Q: What does r²SCAN give for Al at the Σ3 (111)[1-10] symmetric tilt grain boundary in bcc W (substituting for W, 2.87 solute atoms per nm²)?
A: The shortest Al-W distance is 2.47 Å, the Bader charge of the Al solute is 1.57 e and the expansion normal to the boundary, relative to the clean one is -0.12 Å.